r2SCAN gives Ti2TaIr (space group P42/mmc) a 3d-projected electron count per Ti site in the occupied bands of 2.9, an EF-referenced center of mass of the occupied Ti 3d partial DOS of -1.51 eV, a 5d-projected electron count per Ta site in the occupied bands of 4.1, an EF-referenced center of mass of the occupied Ta 5d partial DOS of -2.22 eV, a 5d-projected electron count per Ir site in the occupied bands of 7.9 and an EF-referenced center of mass of the occupied Ir 5d partial DOS of -3.28 eV. r²SCAN+rVV10 predicts that the rubidium platinum protactinium sulfide RbPtPaS3 (space group Cmcm) has a 4p-projected electron count per Rb site in the occupied bands of 6.0, a rubidium 4p band centre (filled states only, valence band top at zero) of -11.43 eV, a 5d-projected electron count per Pt site in the occupied bands of 8.8, a platinum 5d band centre (filled states only, valence band top at zero) of -3.08 eV, a 6d-projected electron count per Pa site in the occupied bands of 2.9 and a 5f-projected electron count per Pa site in the occupied bands of 1.7. r2SCAN predicts that the rubidium potassium calcium fluoride RbKCaF4 (space group I4mm) has a 4p-projected electron count per Rb site in the occupied bands of 6.0, a rubidium 4p band centre (filled states only, valence band top at zero) of -7.21 eV, a 3p-projected electron count per K site in the occupied bands of 6.0, a potassium 3p band centre (filled states only, valence band top at zero) of -10.13 eV, a 2p-projected electron count per F site in the occupied bands of 5.8 and a fluorine 2p band centre (filled states only, valence band top at zero) of -0.74 eV. r²SCAN+rVV10 gives the palladium platinum telluride Pd2PtTe6 (space group C2/m) a 5p-projected electron count per Te site in the occupied bands of 4.1 and an EF-referenced center of mass of the occupied Te 5p partial DOS of -3.26 eV. r²SCAN+rVV10 gives C12H8CaN2O6 (space group P21/c) a 1s-projected electron count per H site in the occupied bands of 0.7 and a hydrogen 1s band centre (filled states only, valence band top at zero) of -6.22 eV. r2SCAN predicts that Zr4AuGeC2 (space group P-6m2) has a 4d-projected electron count per Zr site in the occupied bands of 2.9, a 5d-projected electron count per Au site in the occupied bands of 9.6, an EF-referenced center of mass of the occupied Au 5d partial DOS of -4.81 eV, a 4s-projected electron count per Ge site in the occupied bands of 1.5, an EF-referenced center of mass of the occupied Ge 4s partial DOS of -8.54 eV and a 4p-projected electron count per Ge site in the occupied bands of 2.8. r²SCAN+rVV10 predicts that AgPaI6 (space group C2/m) has a 4d-projected electron count per Ag site in the occupied bands of 9.9, a silver 4d band centre (filled states only, valence band top at zero) of -3.30 eV, a 6d-projected electron count per Pa site in the occupied bands of 2.8, a 5f-projected electron count per Pa site in the occupied bands of 1.7, a protactinium 5f band centre (filled states only, valence band top at zero) of -1.51 eV and a 5p-projected electron count per I site in the occupied bands of 5.1. r2SCAN gives LiHo3Ge2O8F2 (space group C2/c) a 2p-projected electron count per O site in the occupied bands of 5.0, an oxygen 2p band centre (filled states only, valence band top at zero) of -1.80 eV, a 2p-projected electron count per F site in the occupied bands of 5.6 and a fluorine 2p band centre (filled states only, valence band top at zero) of -3.21 eV. r2SCAN predicts that the Sc-Zr-Fe compound ScZrFe (space group C2/m) has a 3d-projected electron count per Sc site in the occupied bands of 1.8, an EF-referenced center of mass of the occupied Sc 3d partial DOS of -1.22 eV, a 4d-projected electron count per Zr site in the occupied bands of 3.2, an EF-referenced center of mass of the occupied Zr 4d partial DOS of -1.63 eV, a 3d-projected electron count per Fe site in the occupied bands of 6.8 and an EF-referenced center of mass of the occupied Fe 3d partial DOS of -2.33 eV. r2SCAN predicts that the Sr-Pd-Zn compound Sr2PdZn3 (space group Pmm2) has a 4d-projected electron count per Pd site in the occupied bands of 9.7, an EF-referenced center of mass of the occupied Pd 4d partial DOS of -2.91 eV, a 3d-projected electron count per Zn site in the occupied bands of 10 and an EF-referenced center of mass of the occupied Zn 3d partial DOS of -7.45 eV. r²SCAN+rVV10 predicts that vacancy-ordered double perovskite Rb2HfCl6 has a 4p-projected electron count per Rb site in the occupied bands of 6.0, a rubidium 4p band centre (filled states only, valence band top at zero) of -8.52 eV, a 5d-projected electron count per Hf site in the occupied bands of 2.4, a 3p-projected electron count per Cl site in the occupied bands of 5.5 and a chlorine 3p band centre (filled states only, valence band top at zero) of -1.35 eV. r²SCAN+rVV10 predicts that the copper titanium selenide Cu2TiSe3 (space group P2_1/m) has a 3d-projected electron count per Cu site in the occupied bands of 9.7, a copper 3d band centre (filled states only, valence band top at zero) of -3.08 eV, a 3d-projected electron count per Ti site in the occupied bands of 2.8, a titanium 3d band centre (filled states only, valence band top at zero) of -2.89 eV, a 4p-projected electron count per Se site in the occupied bands of 4.6 and a selenium 4p band centre (filled states only, valence band top at zero) of -3.56 eV.